Simulation summary

According to DFT-PBEsol, In6P2AsSb3 [P3m1] has a C44 of 20.75 GPa, a Poisson's ratio (Hill) of 0.294, an empirically estimated Vickers hardness of 3.632 GPa, an isotropic aggregate V_P of 3.895 km s⁻¹, a transverse wave speed c_T in a polycrystalline solid of 2.104 km s⁻¹ and an elastic-constant Debye temperature T_D of 224.2 K.
According to DFT-PBEsol, Ca6ZrS8 [Fm-3m] has a C44 of 30.09 GPa, a Poisson's ratio (Hill) of 0.227, an isotropic aggregate V_P of 6.077 km s⁻¹, a transverse wave speed c_T in a polycrystalline solid of 3.610 km s⁻¹ and an elastic-constant Debye temperature T_D of 416.6 K.
According to DFT-PBEsol, AgGa3As2Te2 [P-4m2] has a C44 of 28.32 GPa, a Poisson's ratio (Hill) of 0.319, an isotropic aggregate V_P of 3.936 km s⁻¹, a transverse wave speed c_T in a polycrystalline solid of 2.029 km s⁻¹ and an elastic-constant Debye temperature T_D of 227.9 K.
According to PET-OMat-S (machine-learned potential), the Ba-Pd-Cu-Al compound Ba2PdCuAl6 [R-3m] has a C44 of 29.22 GPa, a Poisson's ratio (Hill) of 0.312, an isotropic aggregate V_P of 4.691 km s⁻¹, a transverse wave speed c_T in a polycrystalline solid of 2.450 km s⁻¹ and an elastic-constant Debye temperature T_D of 287.0 K.
According to DFT-PBEsol, Cd2Hg2ZnTe5 [R3m] has a C44 of 13.36 GPa, a Poisson's ratio (Hill) of 0.342, an isotropic aggregate V_P of 3.065 km s⁻¹, a transverse wave speed c_T in a polycrystalline solid of 1.502 km s⁻¹ and an elastic-constant Debye temperature T_D of 156.5 K.
According to PET-OMAD-S (machine-learned potential), Al3PBi2 [P3m1] has a C44 of 21.96 GPa, a Poisson's ratio (Hill) of 0.304, an isotropic aggregate V_P of 3.900 km s⁻¹, a transverse wave speed c_T in a polycrystalline solid of 2.070 km s⁻¹ and an elastic-constant Debye temperature T_D of 227.8 K.
According to DFT-PBEsol, Cd4Zn3S5Te2 [R3m] has a C44 of 14.39 GPa, a Poisson's ratio (Hill) of 0.354, an isotropic aggregate V_P of 3.976 km s⁻¹, a transverse wave speed c_T in a polycrystalline solid of 1.889 km s⁻¹ and an elastic-constant Debye temperature T_D of 217.4 K.
At the MACE-MPA-0 (machine-learned potential) level, In2GeS [I-42d] shows a C44 of 20.03 GPa, a highest phonon frequency at q = 0 for the cell used in the calculation of 233.2 cm⁻¹, a Poisson's ratio (Hill) of 0.353, an isotropic aggregate V_P of 3.775 km s⁻¹, a transverse wave speed c_T in a polycrystalline solid of 1.799 km s⁻¹ and an elastic-constant Debye temperature T_D of 197.3 K.